| compound | space group | case | functional | remark | result |
|---|---|---|---|---|---|
| RuRhAl2 | P4/mmm | - | SevenNet-0 (machine-learned potential) | - | heat of formation -0.93 eV/atom |
| Ba₂S₃ | #109 | - | PBEsol+D3(BJ) | - | average volume per atom 26.7 Å³ per atom |
| ordered Hf₀.₅Zr₀.₅SeTe₀.₇₅S₀.₂₅ | - | 2D form | PBEsol | - | vacuum work function 5.01 eV |
| LiIn₂Ag | #123 | - | revTPSS | - | mean density of states in a window of roughly ±0.4 eV centred on E_F 0.335 states/eV per atom |
| ordered In₀.₄Al₀.₆P₀.₄As₀.₆ | #160 | - | PET-OMAD-S (machine-learned potential) | - | heat of formation -0.34 eV/atom |
| InGaSe2 | P3m1 | sheet, 3 layers | PBE+D3(BJ) | - | ⟨d_NN⟩ 2.571 Å; distance between the outermost atomic planes 21.41 Å; mean interlayer distance 8.147 Å |
| ordered Ge₁.₅Si₁.₅N₄ | #174 | oxygen replacing nitrogen (ON) (next to 3 Si), substitution level 1/16 | PBEsol | - | energy of substitution 0.49 eV |
| Pb₂SnS₃ | #11 | silver replacing lead (AgPb) (site 2 of 2), substitution level 1/8 | PET-OMAD-S (machine-learned potential) | - | energy of substitution 1.08 eV |
| Ni3Fe | - | (111) film, about 8 Å thick, with Pd for the outermost Ni | PBEsol | doubtful | mean density of states in a window of roughly ±0.2 eV centred on E_F 0.953 states/eV per atom; spin polarisation in the vicinity of the Fermi level -12.47 %; max. atomic spin moment m_s 2.966 μB |
| ordered Sn₀.₂₅Si₀.₇₅ | #42 | - | r2SCAN | - | bulk modulus B 72 GPa |
| CaGaSi3 | Fmm2 | - | PBE | - | average volume per atom 19.3 Å³ per atom |
| B2 BeNi (110) surface | - | slab thickness = 5.5 Å | vdW-DF-cx | - | vacuum work function 5.13 eV |
| KZn₂Ga₂ | #129 | - | SevenNet-l3i5 (machine-learned potential) | - | heat of formation -0.08 eV/atom |
| ordered GaTe₀.₂₅Se₀.₂₅S₀.₅ | #156 | - | PBE+D3(BJ) | - | average volume per atom 24.1 Å³ per atom |
| HfPt₂SeTe₅ | #156 | bismuth replacing tellurium (BiTe) (site 4 of 5), substitution level 1/20 | PBE+D3(BJ) | - | mean density of states in a window of roughly ±0.4 eV centred on E_F 0.326 states/eV per atom |
| Ca6Cu3Al19Sn2 | P2 | far pair | r2SCAN | - | mean density of states in a window of roughly ±0.4 eV centred on E_F 0.250 states/eV per atom |